* (101) surface of α-cristobalite SiO2 with a single-silanol density of 4.9 nm⁻², C atom (in a molecule with no bond to the surface; bonded to 3 H and N) of intact adsorbed HNEtMe, coverage 0.61 per nm²: r2SCAN+rVV10 (remark: at best metastable, as a reacted form is lower) C-H bond distance 1.09 Å, C-N bond distance 1.47 Å, height h above the top non-H atom of the adsorbate-free slab 2.6 Å
* bare GaAs(110) surface, C atom (in C2H6Al; bonded to 3 H and Al; C-Al 1.95 Å) of the adsorbed product of the step AlMe3 → AlMe2* + Me*, coverage 0.74 per nm²: r2SCAN+rVV10 (remark: the product may have lower forms) C-H bond distance 1.09 Å, height h above the top non-H atom of the adsorbate-free slab 3.0 Å
* (111)-oriented bixbyite In2O3 with a bare surface, C atom (bonded to 2 H, N and C; C-N 1.48 Å, C-C 1.52 Å) of intact adsorbed Hf(NEtMe)4, coverage 0.56 per nm²: r2SCAN+rVV10 C-H bond distance 1.10 Å, height h above the top non-H atom of the adsorbate-free slab 1.7 Å
* a-InGaZnO4 (6.9 OH/nm²), C atom (in C6H15O3Ti; bonded to H, O and 2 C; one of 2 alike) of the adsorbed product of the step O-Ti(OiPr)3* + H2O → O-Ti(OH)(OiPr)2* + iPrOH (earlier: Ti(OiPr)4 binds at O-H and loses OiPr as iPrOH), coverage 0.86 per nm²: r2SCAN+rVV10 (remark: one small patch, and a learned potential made the glass; the surface is metastable, as it has a lower form; the product may have lower forms) C-H bond distance 1.10 Å, C-O bond distance 1.42 Å, bond distance R(C–C) 1.52 Å, height h above the top non-H atom of the adsorbate-free slab 2.6 Å
* bare Ir(111), C atom (bonded to H and 2 C) of intact adsorbed Ir(acac)3, coverage 0.63 per nm²: r2SCAN+rVV10 C-H bond distance 1.08 Å, min. C-C bond distance 1.39 Å, maximum bond distance r_max(C–C) 1.40 Å, height h above the top non-H atom of the adsorbate-free slab 5.9 Å
* hydroxyl-terminated bixbyite Y2O3(111) with 3.1 bridging OH groups per square nanometer, C atom (in C5H7O2; bonded to H and 2 C) of reacted acetylacetone (enol) (split into C5H7O2 (on Y) and H (on O)), coverage 0.52 per nm²: r2SCAN+rVV10 (remark: other products may be lower) C-H bond distance 1.08 Å, bond distance R(C–C) 1.40 Å, height h above the top non-H atom of the adsorbate-free slab 2.3 Å
* C (Fd-3m), interstitial C next to interstitial H, charge 0, Cs symmetry: RPBE at r2SCAN's lattice length of the defect's C-H bond 1.021 Å
* α-Al2O3(0001) after hydroxylation, with 5.1 OH/nm² in terminal and 5.1 OH/nm² in bridging positions, C atom (in C2H8N, which has no bond to the surface; bonded to 3 H and N; one of 2 alike) of reacted HNMe2 (turned into C2H8N (with H from the slab, with no bond to the surface)), coverage 0.73 per nm²: r2SCAN+rVV10 (remark: other products may be lower) C-H bond distance 1.09 Å, C-N bond distance 1.48 Å, height h above the top non-H atom of the adsorbate-free slab 2.0 Å
* bare hexagonal La2O3(0001), C atom (bonded to H, N and C; one of 2 alike) of intact adsorbed pyridine, coverage 0.83 per nm²: r2SCAN+rVV10 C-H bond distance 1.09 Å, C-N bond distance 1.34 Å, bond distance R(C–C) 1.39 Å, height h above the top non-H atom of the adsorbate-free slab 2.2 Å
* clean anatase-TiO2(101) slab, C atom (bonded to H, C and S; one of 2 alike) of intact adsorbed thiophene, coverage 0.86 per nm²: r2SCAN+rVV10 C-H bond distance 1.08 Å, bond distance R(C–C) 1.36 Å, C-S bond distance 1.72 Å, height h above the top non-H atom of the adsorbate-free slab 2.3 Å
* bare Pt(111), C atom (in C9H15Pt; bonded to 3 H and Pt; 5.8 Å above the adsorbate-free surface's top heavy atom; one of 2 alike) of the adsorbed product of the step Pt(MeCp)Me3 → C9H15Pt* + H* (Pt(MeCp)Me3 dissociates at a C-H bond of the ring's methyl), coverage 0.94 per nm²: r2SCAN+rVV10 (remark: the program warned about the relaxation's electronic state; the product may have lower forms) C-H bond distance 1.09 Å, C-Pt bond distance 2.05 Å
* bare θ-TaN(0001), ending in Ta, C atom (in CH2O; bonded to H and O, and to 3 Ta of the surface) of reacted HCOOH (split into CH2O (on Ta) and O (on Ta)), coverage 1.12 per nm²: r2SCAN+rVV10 (remark: the surface is metastable, as it has a lower form; other products may be lower) C-H bond distance 1.15 Å, C-O bond distance 1.45 Å, smallest r(C–Ta) to a substrate atom 2.18 Å, longest C–Ta bond length to the surface 2.28 Å, height h above the top non-H atom of the adsorbate-free slab 1.4 Å
* 4H-SiC (11-20), clean, surface C atom (bonded to H and 3 Si; level with the adsorbate-free surface's top heavy atom) beside reacted H2S (split into SH (on Si) and H (on C)), coverage 0.93 per nm²: r2SCAN+rVV10 (remark: other products may be lower) C-H bond distance 1.10 Å, shortest C-Si bond distance 1.83 Å, largest bond length d(C–Si) 1.91 Å
* hydroxylated monoclinic ZrO2(-111) surface (4.5 bridging OH/nm²), C atom (bonded to H, 2 C and Zr; one of 2 alike) of intact adsorbed ZrCp(NMe2)3, coverage 0.75 per nm²: r2SCAN+rVV10 (remark: partly dissociated, with a bond stretched by over 18%; a bond of the surface opens) C-H bond distance 1.08 Å, min. C-C bond distance 1.40 Å, maximum bond distance r_max(C–C) 1.43 Å, C-Zr bond distance 2.84 Å, height h above the top non-H atom of the adsorbate-free slab 3.3 Å
* p(2×2) asymmetric-dimer reconstruction of clean Ge(100), C atom (bonded to H and 2 C; C-C 1.36 to 1.48 Å) of intact adsorbed Pt(MeCp)Me3, coverage 0.78 per nm²: r2SCAN+rVV10 (remark: partly dissociated, with a bond stretched by over 18%; at best metastable, as a reacted form is lower) C-H bond distance 1.08 Å, height h above the top non-H atom of the adsorbate-free slab 1.4 Å
* bare TiN(100) surface, C atom (bonded to 3 H and N) of intact adsorbed MeNH2, coverage 0.86 per nm²: r2SCAN+rVV10 C-H bond distance 1.09 Å, C-N bond distance 1.47 Å, height h above the top non-H atom of the adsorbate-free slab 3.0 Å
* bare monoclinic-phase HfO2 (-111) substrate, C atom (in C6H4N3; bonded to H and 2 C; one of 4 alike) of reacted benzotriazole (split into C6H4N3 (on Hf) and H (on O)), coverage 0.76 per nm²: r2SCAN+rVV10 (remark: other products may be lower) C-H bond distance 1.08 Å, min. C-C bond distance 1.38 Å, maximum bond distance r_max(C–C) 1.40 Å, height h above the top non-H atom of the adsorbate-free slab 3.7 Å
* clean Ta(110) surface, C atom (in C3H7O; bonded to H, O and 2 C) of reacted iPrOH (split into C3H7O (on Ta) and H (on Ta)), coverage 0.81 per nm²: r2SCAN+rVV10 (remark: other products may be lower) C-H bond distance 1.10 Å, C-O bond distance 1.49 Å, bond distance R(C–C) 1.51 Å, height h above the top non-H atom of the adsorbate-free slab 2.8 Å
* clean Rh(111) surface, C atom (bonded to 2 H, N and C) of intact adsorbed HNEtMe, coverage 1.01 per nm²: r2SCAN+rVV10 C-H bond distance 1.10 Å, C-N bond distance 1.49 Å, bond distance R(C–C) 1.51 Å, height h above the top non-H atom of the adsorbate-free slab 3.0 Å
* (0001) face of beta-Si3N4 bearing 6.0 NH2 and 6.0 NH species per square nanometre, C atom (in a molecule with no bond to the surface; bonded to H, 2 C and Ru; one of 8 alike) of intact adsorbed Ru(EtCp)2, coverage 0.67 per nm²: r2SCAN+rVV10 C-H bond distance 1.08 Å, bond distance R(C–C) 1.43 Å, C-Ru bond distance 2.18 Å, height h above the top non-H atom of the adsorbate-free slab 4.7 Å
* Si0.5Ge0.5(100)-(2×1), with one H on each dimer atom, C atom (in C2H2; bonded to H and C, and to Ge of the surface) of reacted C2H2 (inserted into a surface Ge-Si bond), coverage 0.82 per nm²: r2SCAN+rVV10 (remark: one random arrangement of the alloy; other products may be lower) C-H bond distance 1.09 Å, bond distance R(C–C) 1.34 Å, bond length between adsorbate C and surface Ge 1.95 Å, height h above the top non-H atom of the adsorbate-free slab 1.6 Å
* Ru(0001) surface with a 1/4 ML p(2×2) oxygen adlayer in hcp hollow sites, C atom (bonded to 3 H and Al) of intact adsorbed AlMeCl2, coverage 0.99 per nm²: r2SCAN+rVV10 C-H bond distance 1.09 Å, C-Al bond distance 1.92 Å, height h above the top non-H atom of the adsorbate-free slab 3.4 Å